Computed values

gaseous AlMe(vinyl), name: methyl(vinyl)aluminium
functional: G0W0@ωB97X-D3(BJ)//ωB97X-D3(BJ)
remark: not checked against measurements
ionization energy of occupied level 7, counted from the highest, degenerate levels grouped: 14.1 eV
ionization energy of occupied level 8, counted from the highest, degenerate levels grouped: 15.8 eV
ionization energy of occupied level 9, counted from the highest, degenerate levels grouped: 18.8 eV
ionization energy of occupied level 10, counted from the highest, degenerate levels grouped: 22.0 eV
ionization energy of occupied level 11, counted from the highest, degenerate levels grouped: 24.0 eV

gaseous Y(allyl)3, name: tris(allyl)yttrium
functional: G0W0@ωB97X-D3(BJ)//ωB97X-D3(BJ)
remark: not checked against measurements
ionization energy of occupied level 7, counted from the highest, degenerate levels grouped: 14.6 eV
ionization energy of occupied level 8, counted from the highest, degenerate levels grouped: 16.0 eV
ionization energy of occupied level 9, counted from the highest, degenerate levels grouped: 18.4 eV
ionization energy of occupied level 10, counted from the highest, degenerate levels grouped: 21.3 eV
ionization energy of occupied level 11, counted from the highest, degenerate levels grouped: 24.8 eV
ionization energy of occupied level 12, counted from the highest, degenerate levels grouped: 31.3 eV

gaseous CH2(SiCl3)2, name: bis(trichlorosilyl)methane
functional: G0W0@ωB97X-D3(BJ)//ωB97X-D3(BJ)
ionization energy of occupied level 7, counted from the highest, degenerate levels grouped: 14.9 eV
ionization energy of occupied level 8, counted from the highest, degenerate levels grouped: 15.4 eV
ionization energy of occupied level 9, counted from the highest, degenerate levels grouped: 16.1 eV
ionization energy of occupied level 10, counted from the highest, degenerate levels grouped: 17.6 eV
ionization energy of occupied level 11, counted from the highest, degenerate levels grouped: 18.0 eV

gaseous WO2Br, name: bromodioxotungsten
functional: G0W0@ωB97X-D3(BJ)//ωB97X-D3(BJ)
remark: not checked against measurements
ionization energy of occupied level 7, counted from the highest, degenerate levels grouped: 13.3 eV
ionization energy of occupied level 8, counted from the highest, degenerate levels grouped: 13.9 eV
ionization energy of occupied level 9, counted from the highest, degenerate levels grouped: 14.0 eV
ionization energy of occupied level 10, counted from the highest, degenerate levels grouped: 14.2 eV
ionization energy of occupied level 11, counted from the highest, degenerate levels grouped: 14.5 eV
ionization energy of occupied level 12, counted from the highest, degenerate levels grouped: 14.8 eV

gaseous SiCl3(NSi2H6), name: trichloro(disilylamino)silane
functional: G0W0@ωB97X-D3(BJ)//ωB97X-D3(BJ)
ionization energy of occupied level 7, counted from the highest, degenerate levels grouped: 13.8 eV
ionization energy of occupied level 8, counted from the highest, degenerate levels grouped: 13.8 eV
ionization energy of occupied level 9, counted from the highest, degenerate levels grouped: 15.1 eV
ionization energy of occupied level 10, counted from the highest, degenerate levels grouped: 17.1 eV
ionization energy of occupied level 11, counted from the highest, degenerate levels grouped: 18.8 eV
ionization energy of occupied level 12, counted from the highest, degenerate levels grouped: 18.9 eV

gaseous WCl5(NEtMe), name: pentachloro(ethylmethylamido)tungsten
functional: G0W0@ωB97X-D3(BJ)//ωB97X-D3(BJ)
remark: not checked against measurements
ionization energy of occupied level 7, counted from the highest, degenerate levels grouped: 13.3 eV
ionization energy of occupied level 8, counted from the highest, degenerate levels grouped: 13.4 eV
ionization energy of occupied level 9, counted from the highest, degenerate levels grouped: 13.8 eV
ionization energy of occupied level 10, counted from the highest, degenerate levels grouped: 13.9 eV
ionization energy of occupied level 11, counted from the highest, degenerate levels grouped: 14.2 eV
ionization energy of occupied level 12, counted from the highest, degenerate levels grouped: 14.4 eV

gaseous NbO(OMe), name: methoxooxoniobium
functional: G0W0@ωB97X-D3(BJ)//ωB97X-D3(BJ)
remark: not checked against measurements
ionization energy of occupied level 7, counted from the highest, degenerate levels grouped: 12.2 eV
ionization energy of occupied level 8, counted from the highest, degenerate levels grouped: 15.6 eV
ionization energy of occupied level 9, counted from the highest, degenerate levels grouped: 15.7 eV
ionization energy of occupied level 10, counted from the highest, degenerate levels grouped: 15.8 eV
ionization energy of occupied level 11, counted from the highest, degenerate levels grouped: 22.2 eV
ionization energy of occupied level 12, counted from the highest, degenerate levels grouped: 26.5 eV

gaseous Ti(vinyl)4, name: tetravinyltitanium
functional: G0W0@ωB97X-D3(BJ)//ωB97X-D3(BJ)
remark: not checked against measurements
ionization energy of occupied level 7, counted from the highest, degenerate levels grouped: 13.9 eV
ionization energy of occupied level 8, counted from the highest, degenerate levels grouped: 15.1 eV
ionization energy of occupied level 9, counted from the highest, degenerate levels grouped: 15.6 eV
ionization energy of occupied level 10, counted from the highest, degenerate levels grouped: 18.4 eV
ionization energy of occupied level 11, counted from the highest, degenerate levels grouped: 18.6 eV
ionization energy of occupied level 12, counted from the highest, degenerate levels grouped: 23.7 eV

gaseous tBuCOOH, name: pivalic acid
functional: G0W0@ωB97X-D3(BJ)//ωB97X-D3(BJ)
ionization energy of occupied level 7, counted from the highest, degenerate levels grouped: 15.0 eV
ionization energy of occupied level 8, counted from the highest, degenerate levels grouped: 15.1 eV
ionization energy of occupied level 9, counted from the highest, degenerate levels grouped: 16.0 eV
ionization energy of occupied level 10, counted from the highest, degenerate levels grouped: 16.8 eV
ionization energy of occupied level 11, counted from the highest, degenerate levels grouped: 18.8 eV

gaseous FeO2, name: iron dioxide
functional: G0W0@ωB97X-D3(BJ)//ωB97X-D3(BJ)
remark: not checked against measurements; a ground state's spin is unsure
ionization energy of occupied level 7, counted from the highest, degenerate levels grouped: 12.5 eV
ionization energy of occupied level 8, counted from the highest, degenerate levels grouped: 12.6 eV
ionization energy of occupied level 9, counted from the highest, degenerate levels grouped: 13.7 eV
ionization energy of occupied level 10, counted from the highest, degenerate levels grouped: 13.8 eV
ionization energy of occupied level 11, counted from the highest, degenerate levels grouped: 15.1 eV
ionization energy of occupied level 12, counted from the highest, degenerate levels grouped: 15.2 eV

gaseous NbF5, name: niobium pentafluoride
functional: G0W0@ωB97X-D3(BJ)//ωB97X-D3(BJ)
remark: not checked against measurements
ionization energy of occupied level 7, counted from the highest, degenerate levels grouped: 36.2 eV
ionization energy of occupied level 8, counted from the highest, degenerate levels grouped: 37.0 eV
ionization energy of occupied level 9, counted from the highest, degenerate levels grouped: 37.7 eV

gaseous IrCp(SMe2), name: (cyclopentadienyl)(dimethyl sulfide)iridium
functional: G0W0@ωB97X-D3(BJ)//ωB97X-D3(BJ)
remark: not checked against measurements; a ground state's spin is unsure
ionization energy of occupied level 7, counted from the highest, degenerate levels grouped: 10.5 eV
ionization energy of occupied level 8, counted from the highest, degenerate levels grouped: 12.4 eV
ionization energy of occupied level 9, counted from the highest, degenerate levels grouped: 12.9 eV
ionization energy of occupied level 10, counted from the highest, degenerate levels grouped: 12.9 eV
ionization energy of occupied level 11, counted from the highest, degenerate levels grouped: 13.6 eV
ionization energy of occupied level 12, counted from the highest, degenerate levels grouped: 13.9 eV

gaseous ZrF4(NMe3), name: tetrafluoro(trimethylamine)zirconium
functional: G0W0@ωB97X-D3(BJ)//ωB97X-D3(BJ)
remark: not checked against measurements
ionization energy of occupied level 7, counted from the highest, degenerate levels grouped: 14.8 eV
ionization energy of occupied level 8, counted from the highest, degenerate levels grouped: 14.9 eV
ionization energy of occupied level 9, counted from the highest, degenerate levels grouped: 15.3 eV
ionization energy of occupied level 10, counted from the highest, degenerate levels grouped: 15.5 eV
ionization energy of occupied level 11, counted from the highest, degenerate levels grouped: 15.6 eV
ionization energy of occupied level 12, counted from the highest, degenerate levels grouped: 17.1 eV

gaseous Ru(allyl)Br(CO), name: (allyl)bromo(carbonyl)ruthenium
functional: G0W0@ωB97X-D3(BJ)//ωB97X-D3(BJ)
remark: not checked against measurements
ionization energy of occupied level 7, counted from the highest, degenerate levels grouped: 12.5 eV
ionization energy of occupied level 8, counted from the highest, degenerate levels grouped: 14.3 eV
ionization energy of occupied level 9, counted from the highest, degenerate levels grouped: 14.6 eV
ionization energy of occupied level 10, counted from the highest, degenerate levels grouped: 15.6 eV
ionization energy of occupied level 11, counted from the highest, degenerate levels grouped: 15.7 eV
ionization energy of occupied level 12, counted from the highest, degenerate levels grouped: 15.8 eV

gaseous EtCp, name: ethylcyclopentadienyl radical
functional: G0W0@ωB97X-D3(BJ)//ωB97X-D3(BJ)
remark: not checked against measurements
ionization energy of occupied level 7, counted from the highest, degenerate levels grouped: 12.9 eV
ionization energy of occupied level 8, counted from the highest, degenerate levels grouped: 13.0 eV
ionization energy of occupied level 9, counted from the highest, degenerate levels grouped: 13.7 eV
ionization energy of occupied level 10, counted from the highest, degenerate levels grouped: 13.9 eV
ionization energy of occupied level 11, counted from the highest, degenerate levels grouped: 14.6 eV
ionization energy of occupied level 12, counted from the highest, degenerate levels grouped: 15.7 eV

gaseous Nb(SiH3)Cl4, name: tetrachloro(silyl)niobium
functional: G0W0@ωB97X-D3(BJ)//ωB97X-D3(BJ)
remark: not checked against measurements
ionization energy of occupied level 7, counted from the highest, degenerate levels grouped: 13.6 eV
ionization energy of occupied level 8, counted from the highest, degenerate levels grouped: 13.7 eV
ionization energy of occupied level 9, counted from the highest, degenerate levels grouped: 13.8 eV
ionization energy of occupied level 10, counted from the highest, degenerate levels grouped: 14.2 eV
ionization energy of occupied level 11, counted from the highest, degenerate levels grouped: 14.2 eV
ionization energy of occupied level 12, counted from the highest, degenerate levels grouped: 18.1 eV

gaseous TaF4(OSiMe3), name: tetrafluoro(trimethylsiloxo)tantalum
functional: G0W0@ωB97X-D3(BJ)//ωB97X-D3(BJ)
remark: not checked against measurements
ionization energy of occupied level 7, counted from the highest, degenerate levels grouped: 14.7 eV
ionization energy of occupied level 8, counted from the highest, degenerate levels grouped: 14.7 eV
ionization energy of occupied level 9, counted from the highest, degenerate levels grouped: 14.9 eV
ionization energy of occupied level 10, counted from the highest, degenerate levels grouped: 15.1 eV
ionization energy of occupied level 11, counted from the highest, degenerate levels grouped: 15.3 eV
ionization energy of occupied level 12, counted from the highest, degenerate levels grouped: 15.3 eV

gaseous OsH2, name: osmium dihydride
functional: G0W0@ωB97X-D3(BJ)//ωB97X-D3(BJ)
remark: not checked against measurements
ionization energy of occupied level 7, counted from the highest, degenerate levels grouped: 12.2 eV
ionization energy of occupied level 8, counted from the highest, degenerate levels grouped: 12.4 eV

gaseous GaMe(tBu), name: (tert-butyl)(methyl)gallium
functional: G0W0@ωB97X-D3(BJ)//ωB97X-D3(BJ)
remark: not checked against measurements
ionization energy of occupied level 7, counted from the highest, degenerate levels grouped: 13.1 eV
ionization energy of occupied level 8, counted from the highest, degenerate levels grouped: 13.6 eV
ionization energy of occupied level 9, counted from the highest, degenerate levels grouped: 13.9 eV
ionization energy of occupied level 10, counted from the highest, degenerate levels grouped: 15.0 eV
ionization energy of occupied level 11, counted from the highest, degenerate levels grouped: 15.7 eV
ionization energy of occupied level 12, counted from the highest, degenerate levels grouped: 17.9 eV

gaseous [CuF]2, name: copper monofluoride dimer
functional: G0W0@ωB97X-D3(BJ)//ωB97X-D3(BJ)
remark: not checked against measurements
ionization energy of occupied level 7, counted from the highest, degenerate levels grouped: 12.3 eV
ionization energy of occupied level 8, counted from the highest, degenerate levels grouped: 12.3 eV
ionization energy of occupied level 9, counted from the highest, degenerate levels grouped: 12.8 eV
ionization energy of occupied level 10, counted from the highest, degenerate levels grouped: 14.8 eV
ionization energy of occupied level 11, counted from the highest, degenerate levels grouped: 15.5 eV
ionization energy of occupied level 12, counted from the highest, degenerate levels grouped: 33.0 eV

gaseous WCl4, name: tungsten tetrachloride
functional: G0W0@ωB97X-D3(BJ)//ωB97X-D3(BJ)
remark: not checked against measurements
ionization energy of occupied level 7, counted from the highest, degenerate levels grouped: 14.6 eV
ionization energy of occupied level 8, counted from the highest, degenerate levels grouped: 25.1 eV
ionization energy of occupied level 9, counted from the highest, degenerate levels grouped: 25.5 eV

gaseous TaF4(NiPr2), name: (diisopropylamido)tetrafluorotantalum
functional: G0W0@ωB97X-D3(BJ)//ωB97X-D3(BJ)
remark: not checked against measurements
ionization energy of occupied level 7, counted from the highest, degenerate levels grouped: 14.1 eV
ionization energy of occupied level 8, counted from the highest, degenerate levels grouped: 14.2 eV
ionization energy of occupied level 9, counted from the highest, degenerate levels grouped: 14.4 eV
ionization energy of occupied level 10, counted from the highest, degenerate levels grouped: 14.7 eV
ionization energy of occupied level 11, counted from the highest, degenerate levels grouped: 14.8 eV
ionization energy of occupied level 12, counted from the highest, degenerate levels grouped: 15.3 eV

gaseous Ru(chd)(CO), name: carbonyl(1,3-cyclohexadiene)ruthenium
functional: G0W0@ωB97X-D3(BJ)//ωB97X-D3(BJ)
remark: not checked against measurements
ionization energy of occupied level 7, counted from the highest, degenerate levels grouped: 11.9 eV
ionization energy of occupied level 8, counted from the highest, degenerate levels grouped: 12.6 eV
ionization energy of occupied level 9, counted from the highest, degenerate levels grouped: 13.8 eV
ionization energy of occupied level 10, counted from the highest, degenerate levels grouped: 14.2 eV
ionization energy of occupied level 11, counted from the highest, degenerate levels grouped: 14.5 eV
ionization energy of occupied level 12, counted from the highest, degenerate levels grouped: 14.6 eV

gaseous B(CH2Ph)Cl2, name: (benzyl)dichloroborane
functional: G0W0@ωB97X-D3(BJ)//ωB97X-D3(BJ)
ionization energy of occupied level 7, counted from the highest, degenerate levels grouped: 12.9 eV
ionization energy of occupied level 8, counted from the highest, degenerate levels grouped: 13.5 eV
ionization energy of occupied level 9, counted from the highest, degenerate levels grouped: 14.2 eV
ionization energy of occupied level 10, counted from the highest, degenerate levels grouped: 14.7 eV
ionization energy of occupied level 11, counted from the highest, degenerate levels grouped: 14.7 eV
ionization energy of occupied level 12, counted from the highest, degenerate levels grouped: 15.8 eV